First-principles data

rhombohedral Al2O3(01-12) with an AlN(11-20) overlayer, coincidence cell 2 / r2SCAN+rVV10 with HSE06 band edges / VBM of AlN relative to Al2O3: 1.49 eV / CBM of AlN relative to Al2O3: -1.06 eV
AgCl(110) on a LaCrO3(100) substrate / r2SCAN+rVV10 / work of separation per unit area: 1.34 J/m^2 / minimum atom–atom distance between film and substrate: 2.12 Å / potential step due to the interface dipole: -0.234 eV
Im-3m Fe(100) on F-43m GaAs(100), fit 2 / r2SCAN+rVV10 / minimum atom–atom distance between film and substrate: 2.34 Å / potential step due to the interface dipole: -1.54 eV
I-43d Sc4C3(100) on P4/mmm K2PtCl4(001) / r2SCAN+rVV10 / work of separation per unit area: 2.01 J/m^2 / minimum atom–atom distance between film and substrate: 2.58 Å / potential step due to the interface dipole: 1.91 eV
InP/AlAs0.5P0.0625Sb0.4375 heterojunction, coherently strained to (001)-oriented InP / HSE06 + SOC / CBM of AlAs0.5P0.0625Sb0.4375 relative to InP: 0.516 eV / VBM of InP relative to AlAs0.5P0.0625Sb0.4375: -0.396 eV / calculated E_g(InP): 1.38 eV / calculated E_g(AlAs0.5P0.0625Sb0.4375): 1.50 eV
cubic HfO2(111) with a MgI2(0001) overlayer / r2SCAN+rVV10 with HSE06 band edges / VBM of MgI2 relative to HfO2: 1.22 eV / CBM of MgI2 relative to HfO2: -0.0751 eV
CdBr2(0001) [4H polytype] on a PtS(100) substrate, coincidence cell 2 / r2SCAN+rVV10 / work of separation per unit area: 0.460 J/m^2 / minimum atom–atom distance between film and substrate: 2.49 Å / potential step due to the interface dipole: -1.14 eV
GaAs0.25Sb0.75/In0.75Al0.25As heterojunction, coherently strained to (110)-oriented GaAs0.25Sb0.75 / HSE06 + SOC / CBM of In0.75Al0.25As relative to GaAs0.25Sb0.75: -0.387 eV / VBM of GaAs0.25Sb0.75 relative to In0.75Al0.25As: 0.640 eV / calculated E_g(GaAs0.25Sb0.75): 0.564 eV / calculated E_g(In0.75Al0.25As): 0.818 eV
intermetallic Hf9CdSn2 (P4/mmm) / GGA-PBEsol / crystal density: 13.04 g/cm^3 / formation energy ΔE_cp relative to the most competing phases: 10 meV per atom / DOS at the Fermi level: 0.70 per eV per atom
Mo(110) on InTaO4(010) (wolframite structure) / r2SCAN+rVV10 / interlayer distance at the interface: 1.89 Å
NdSb(100) on CdO(100), coincidence cell 2 / r2SCAN+rVV10 with HSE06 band edges (remark: this method failed a lab check: a barrier's change between two metals on one substrate; 4f levels left out) / electron Schottky barrier: -1.14 eV / hole Schottky barrier: 2.02 eV
Cmce BaB2Se6(001) on Fm-3m CaS(100) / r2SCAN+rVV10 with HSE06 band edges / VBM of BaB2Se6 relative to CaS: -0.531 eV / CBM of BaB2Se6 relative to CaS: -1.34 eV
TaB2(10-11) on a cubic ZnS(110) substrate / r2SCAN+rVV10 (remark: this method failed a lab check: work of separation) / work of separation per unit area: 0.903 J/m^2
Ti3Si (P42/n) / r²SCAN / net spin moment: 0.00 μ_B/atom
Pm-3m HoHg(110) on P63mc AlN(11-20) / r2SCAN+rVV10 (remark: this method failed a lab check: work of separation) / work of separation per unit area: 1.62 J/m^2
PbTe(100) with a RbCl(100) overlayer / r2SCAN+rVV10 with HSE06 band edges / VBM of RbCl relative to PbTe: -3.07 eV / CBM of RbCl relative to PbTe: 2.84 eV